Computed values

InAlHfS5 (space group P-3m1)
functional: r2SCAN+rVV10
volume: 22 Å³/atom